First-principles data

the reaction CH3C(O)2CHC(CH3)O* + O* → CH3C(O)2CHC(CH2)O* + OH* on Mo(110) by harmonic transition-state theory on RPBE//rev-vdW-DF2 (remark: the barrier may be too low, as DFT didn't follow the whole path) -> log10(kf/s⁻¹) at 200 °C, per site at unit coverages -0.2, log10(kf/s⁻¹) at 300 °C, per site at unit coverages 2.1, log10(kf/s⁻¹) at 400 °C, per site at unit coverages 3.6, base-10 logarithm of the per-site reverse rate constant in s⁻¹ at 300 °C and unit coverages 8.3
cyclo[C(CHC)CHCHCHCH]_ad → CHCHC(CHC)CHCH_ad on the (0001) surface of Co by harmonic transition-state theory on r2SCAN+rVV10//rev-vdW-DF2 (remark: the same calculation in rev-vdW-DF2 missed its lab check on barriers; its magnetic state may differ from rev-vdW-DF2's) -> log10 kf(200 °C) in s⁻¹ 3.8, log10 kf(300 °C) in s⁻¹ 5.4, log10 kf(400 °C) in s⁻¹ 6.5, lg(k_rev/s⁻¹) at 300 °C 8.4
Me-amd* + SiH2* formation from SiH2N(C(CH3)(NCH3))(CH3)* on (111)-oriented, Ni/Si-terminated NiSi, Me-amd: N,N'-dimethylacetamidinate by harmonic transition-state theory on optB88-vdW//rev-vdW-DF2 (remark: the same calculation in rev-vdW-DF2 missed its lab check on barriers) -> log10 kf(200 °C) in s⁻¹ 4.3, log10 kf(300 °C) in s⁻¹ 6.1, log10 kf(400 °C) in s⁻¹ 7.3, base-10 logarithm of the per-site reverse rate constant in s⁻¹ at 300 °C and unit coverages 3.8
TiH(NH2)Cl* dissociation into TiHCl* and NH2* on the N/Ti-terminated TiN(100) surface by harmonic transition-state theory on rev-vdW-DF2 (remark: this method missed its lab check on barriers) -> log10 kf(200 °C) in s⁻¹ -4.0, log10 kf(300 °C) in s⁻¹ -1.1, log10 kf(400 °C) in s⁻¹ 0.9, base-10 logarithm of the per-site reverse rate constant in s⁻¹ at 300 °C and unit coverages 10.9
surface dissociation step AlH(CH3)2* + * → Al(CH3)2* + H* on Al/Ni-terminated NiAl(110) by harmonic transition-state theory on optB88-vdW//rev-vdW-DF2 (remark: the same calculation in rev-vdW-DF2 missed its lab check on barriers) -> log10 kf(200 °C) in s⁻¹ 12.7, log10 kf(300 °C) in s⁻¹ 12.8, log10 kf(400 °C) in s⁻¹ 12.9, base-10 logarithm of the per-site reverse rate constant in s⁻¹ at 300 °C and unit coverages 11.7, log10 of the reactive sticking probability at 300 °C 0.0
the reaction Mo(NH3)F* → Mo(NH2)F* + H* on Mo/N-terminated β-Mo2N(001) by harmonic transition-state theory on rev-vdW-DF2 (remark: this method missed its lab check on barriers) -> log10 kf(200 °C) in s⁻¹ 6.9, log10 kf(300 °C) in s⁻¹ 7.7, log10 kf(400 °C) in s⁻¹ 8.3, base-10 logarithm of the per-site reverse rate constant in s⁻¹ at 300 °C and unit coverages -2.2
surface dissociation step CH3C(CH2)CH3* + * → CH3C(CH)CH3* + H* on Al/Co-terminated CoAl(110) by harmonic transition-state theory on optB88-vdW//rev-vdW-DF2 (remark: the same calculation in rev-vdW-DF2 missed its lab check on barriers) -> log10 kf(200 °C) in s⁻¹ 10.4, log10 kf(300 °C) in s⁻¹ 10.9, log10 kf(400 °C) in s⁻¹ 11.3, base-10 logarithm of the per-site reverse rate constant in s⁻¹ at 300 °C and unit coverages 8.3, log10 of the reactive sticking probability at 300 °C 0.0
the reaction cyclo[CH(O)CHCH2CH2CHCH]* → chd* + O* on Ir(111), chd: 1,3-cyclohexadiene by harmonic transition-state theory on r2SCAN+rVV10//rev-vdW-DF2 (remark: the same calculation in rev-vdW-DF2 missed its lab check on barriers) -> log10 kf(200 °C) in s⁻¹ 1.6, log10 kf(300 °C) in s⁻¹ 3.7, log10 kf(400 °C) in s⁻¹ 5.2, base-10 logarithm of the per-site reverse rate constant in s⁻¹ at 300 °C and unit coverages -1.9
reaction Ir(C2H4)(Cp)* → Ir(C2H4)* + (Cp)* on Al/Ir-terminated IrAl(110) by harmonic transition-state theory on optB88-vdW//rev-vdW-DF2 (remark: the same calculation in rev-vdW-DF2 missed its lab check on barriers) -> log10 kf(200 °C) in s⁻¹ 5.0, log10 kf(300 °C) in s⁻¹ 6.4, log10 kf(400 °C) in s⁻¹ 7.4, base-10 logarithm of the per-site reverse rate constant in s⁻¹ at 300 °C and unit coverages 6.3
PH* → H* + P* on Si-terminated Mo3Si(110) by harmonic transition-state theory on RPBE//rev-vdW-DF2 -> log10 kf(200 °C) in s⁻¹ 11.5, log10 kf(300 °C) in s⁻¹ 11.8, log10 kf(400 °C) in s⁻¹ 12.1, base-10 logarithm of the per-site reverse rate constant in s⁻¹ at 300 °C and unit coverages 11.4
reaction Al(hfac)(CH3)2* → Al(CH3)2* + hfac* on Ru(0001), hfac: hexafluoroacetylacetonate by harmonic transition-state theory on rev-vdW-DF2 (remark: this method missed its lab check on barriers; only an estimate, as no saddle converged; further bonds break past the saddle) -> log10 kf(200 °C) in s⁻¹ 5.5, log10 kf(300 °C) in s⁻¹ 7.1, log10 kf(400 °C) in s⁻¹ 8.2, base-10 logarithm of the per-site reverse rate constant in s⁻¹ at 300 °C and unit coverages 11.3, log10 of the reactive sticking probability at 300 °C 0.0
reaction Al(N(CH3)2)I* → AlI* + N(CH3)2* on Al-terminated θ-CuAl2(001) by harmonic transition-state theory on rev-vdW-DF2 (remark: this method missed its lab check on barriers) -> log10 kf(200 °C) in s⁻¹ 4.2, log10 kf(300 °C) in s⁻¹ 5.9, log10 kf(400 °C) in s⁻¹ 7.1, base-10 logarithm of the per-site reverse rate constant in s⁻¹ at 300 °C and unit coverages 9.8
reaction Al(C2H5)2* + TiI4* → Al(C2H5)2I* + TiI3* on the Al-terminated Al3Ti(110) surface by harmonic transition-state theory on r2SCAN+rVV10//rev-vdW-DF2 (remark: the same calculation in rev-vdW-DF2 missed its lab check on barriers; may include the slab's own magnetism; the saddle is only one stage's, and another may be higher; DFT didn't follow the whole path) -> log10(kf/s⁻¹) at 200 °C, per site at unit coverages 9.9, log10(kf/s⁻¹) at 300 °C, per site at unit coverages 10.2, log10(kf/s⁻¹) at 400 °C, per site at unit coverages 10.5, base-10 logarithm of the per-site reverse rate constant in s⁻¹ at 300 °C and unit coverages 11.0
dissociation of adsorbed CuCl into adsorbed Cu and Cl on Cu(111) by harmonic transition-state theory on RPBE//rev-vdW-DF2 (remark: it probably has a faster way to split) -> log10 kf(200 °C) in s⁻¹ 9.8, log10 kf(300 °C) in s⁻¹ 10.3, log10 kf(400 °C) in s⁻¹ 10.6, base-10 logarithm of the per-site reverse rate constant in s⁻¹ at 300 °C and unit coverages 11.5, log10 of the reactive sticking probability at 300 °C 0.0
splitting of chemisorbed CHCCHCO into adsorbed CCCHCO and a hydrogen adatom on Si-terminated CoSi2(111) by harmonic transition-state theory on r2SCAN+rVV10//rev-vdW-DF2 (remark: the same calculation in rev-vdW-DF2 missed its lab check on barriers) -> log10 kf(200 °C) in s⁻¹ -0.7, log10 kf(300 °C) in s⁻¹ 1.9, log10 kf(400 °C) in s⁻¹ 3.7, base-10 logarithm of the per-site reverse rate constant in s⁻¹ at 300 °C and unit coverages 6.7, log10 of the reactive sticking probability at 300 °C 0.0
bond scission of adsorbed CH2CHCH2 that gives CH2CH* and CH2* on the Si-terminated (111) surface of NiSi2 by harmonic transition-state theory on r2SCAN+rVV10//rev-vdW-DF2 (remark: the same calculation in rev-vdW-DF2 missed its lab check on barriers) -> log10 kf(200 °C) in s⁻¹ -4.9, log10 kf(300 °C) in s⁻¹ -1.6, log10 kf(400 °C) in s⁻¹ 0.8, base-10 logarithm of the per-site reverse rate constant in s⁻¹ at 300 °C and unit coverages 3.0